Within r2SCAN+rVV10, MgO:Be (rock salt, 4 Be_Mg in 16 f.u.) (0% biaxially strained (001) film, modeled by one quasi-random P1 supercell) (remark: not checked against measurements) is found to have a mean Be–X distance (X = bonded atom) of 1.593 Å, a shortest bond distance involving beryllium of 1.548 Å, an effective number of nearest neighbors around Be of 2.9, a maximum displacement of beryllium atoms from their ideal sites of 0.95 Å, a mean Mg–X distance (X = bonded atom) of 2.079 Å and a shortest bond distance involving magnesium of 1.969 Å.
Within r2SCAN+rVV10, MgO:Be (rock salt, 12 Be_Mg in 16 f.u.) (lowest-energy configuration found, zero stress, space group I4132) (remark: not checked against measurements; the rock-salt cell is probably only metastable; the structure is a saddle, not a minimum) is found to have a mean Be–X distance (X = bonded atom) of 1.840 Å, a shortest bond distance involving beryllium of 1.789 Å, an effective number of nearest neighbors around Be of 5.7, a maximum displacement of beryllium atoms from their ideal sites of 0.10 Å, a mean Mg–X distance (X = bonded atom) of 1.996 Å and a shortest bond distance involving magnesium of 1.996 Å.